According to r2SCAN+rVV10, TaTe4 (tantalum tetratelluride) [P4/mcc] (remark: doubtful: it includes the strain energy of another functional's geometry) has an energy of formation of -0.27 eV/atom.
At the r2SCAN level, Mg2Pd3Sn2 [R3m] shows an energy of formation of -0.64 eV/atom.
According to GAM, Cu3Al2Te6 [R3] (remark: doubtful: it includes the strain energy of another functional's geometry) has an energy of formation of 0.13 eV/atom.
According to PET-OMAD-S (machine-learned potential), ordered Mg0.25Zn0.75WN2 [C2/m] has an energy of formation of -0.60 eV/atom.
According to SevenNet-0+D3(BJ) (machine-learned potential), MgSnPAs [Cc] has an energy of formation of -0.29 eV/atom.
According to HSE06, Na3LiWO5 [P-1] has an energy of formation of -2.06 eV/atom.
According to PBEsol, ordered CdS0.25Te0.75 [P-43m] has an energy of formation of -0.41 eV/atom.
At the LAK level, Rb4OBr2 [I4/mmm] (remark: doubtful: it includes the strain energy of another functional's geometry) shows an energy of formation of -1.70 eV/atom.
At the r2SCAN level, NbW3Mo2 [P4/mmm] shows an energy of formation of -0.06 eV/atom.
At the HSE06 level, Sr2CoVO6 [Fm-3m] (remark: doubtful: it includes the strain energy of another functional's geometry) shows an energy of formation of -2.45 eV/atom.
At the r2SCAN level, rhombohedral diindium trioxide shows an energy of formation of -1.86 eV/atom. As measured, it has a formation enthalpy of -925.92 kJ/mol (α, 298 K).
At the vdW-DF-cx level, LaTaO4 (lanthanum orthotantalate) [C2/c] shows an energy of formation of -3.47 eV/atom.
At the PBEsol level, MnPtF6 [R-3] (remark: not the ground state) shows an energy of formation of -1.75 eV/atom.
According to r2SCAN, BaCrS2 [P4/nmm] (remark: doubtful: it includes the strain energy of another functional's geometry) has an energy of formation of -1.64 eV/atom.
At the r2SCAN level, In2Ga3Al2P7 [R3m] shows an energy of formation of -0.52 eV/atom.
At the MACE-MPA-0 (machine-learned potential) level, Pu2Rh2In [P4/mbm] shows an energy of formation of -0.59 eV/atom.